Calculations on Ge2 Si3 Sn1 (No. 156) with PET-MAD-S 1.6 (machine-learned potential) (remark: without LO-TO splitting) yield a maximum zone-center phonon frequency (no LO-TO splitting) of 477 cm^-1.
Calculations on TiReSi (P-62m) (+3% uniaxial strain along [0001]) with SevenNet-l3i5 (machine-learned potential) (remark: without LO-TO splitting) yield a maximum zone-center phonon frequency (no LO-TO splitting) of 362 cm^-1.